With r²SCAN, we obtain for Ca<sub>2</sub>Zn<sub>2</sub>In (space group C2/m) an average Bader charge of Ca of 1.34 e, an average Bader charge of Zn of -0.96 e and an average Bader charge of In of -0.76 e.
Calculations on Ni<sub>2</sub>RuPt<sub>3</sub> (space group Cmmm) with r²SCAN yield an average Bader charge of Ni of 0.38 e, an average Bader charge of Ru of 0.40 e and an average Bader charge of Pt of -0.39 e.
With r2SCAN+rVV10, we obtain for FrLiCdSe<sub>2</sub> (space group I-4m2) an average Bader charge of Fr of 0.80 e, an average Bader charge of Li of 0.88 e, an average Bader charge of Cd of 0.67 e and an average Bader charge of Se of -1.18 e.
Calculations on SrAg<sub>2</sub>GaAl (space group P4/nmm) with r²SCAN yield an average Bader charge of Sr of 1.40 e, an average Bader charge of Ag of -1.14 e, an average Bader charge of Ga of -0.06 e and an average Bader charge of Al of 0.94 e.